Calculated properties

| crystal | case | theory | remark | thermochemical threshold at 0 K [eV] |
|---|---|---|---|---|
| gas-phase ion-pair formation e⁻ + ScCl3(NMe3) → ScCl2(NMe3)⁺ + Cl⁻ + e⁻ | - | ωB97M-V//ωB97X-D3(BJ) | not checked against measurements | 7.69 |
| the gas-phase dissociative electron attachment e⁻ + LaH(iPr)2 → LaH(iPr) + iPr⁻ | - | B2GP-PLYP-D3(BJ)//ωB97X-D3(BJ) | not checked against measurements | 2.86 |
| gas-phase dissociative ionization e⁻ + Co(acac)(CO) → Co(CO)⁺ + acac + 2 e⁻ | acac: acetylacetonato | B2GP-PLYP-D3(BJ)//ωB97X-D3(BJ) | not checked against measurements | 11.59 |
| the gas-phase ion-pair formation e⁻ + ZnMePh → ZnMe⁺ + Ph⁻ + e⁻ | - | CCSD(T)//ωB97X-D3(BJ) | not checked against measurements | 9.88 |
| the gas-phase dissociative electron attachment e⁻ + ZrCl3(hfac) → ZrCl2(hfac) + Cl⁻ | hfac: hexafluoroacetylacetonato | PBE0-D3(BJ)//ωB97X-D3(BJ) | not checked against measurements | 0.03 |
| gas-phase ion-pair formation e⁻ + Pt(vtms)(CO)2 → Pt(CO)2⁻ + SiMe3(vinyl)⁺ + e⁻ | vtms: vinyltrimethylsilane | r²SCAN-D4//ωB97X-D3(BJ) | not checked against measurements | 9.01 |
| gas-phase dissociative ionization e⁻ + SnCl2(PMe3) → SnCl(PMe3) + Cl⁺ + 2 e⁻ | - | CCSD(T)//ωB97X-D3(BJ) | not checked against measurements | 16.89 |
| neutral loss of OAc on electron ionization of gaseous Sc(OAc)3 (products: Sc(OAc)2⁺ + OAc + 2 e⁻) | - | ωB97M-V//ωB97X-D3(BJ) | not checked against measurements | 11.40 |
| gas-phase dissociative ionization e⁻ + YCp2(SH) → YCp2 + SH⁺ + 2 e⁻ | - | B2GP-PLYP-D3(BJ)//ωB97X-D3(BJ) | not checked against measurements | 14.63 |
| gas-phase ion-pair formation e⁻ + ScH(tBu)2 → ScH(tBu)⁺ + tBu⁻ + e⁻ | - | r²SCAN-D4//ωB97X-D3(BJ) | not checked against measurements | 8.21 |
| the gas-phase ion-pair formation e⁻ + YPhCl2 → YPhCl⁺ + Cl⁻ + e⁻ | - | ωB97M-V//ωB97X-D3(BJ) | not checked against measurements | 7.59 |
| gas-phase ion-pair formation e⁻ + PtCl2(PMe3) → PtCl2⁻ + PMe3⁺ + e⁻ | - | B2GP-PLYP-D3(BJ)//ωB97X-D3(BJ) | not checked against measurements | 7.50 |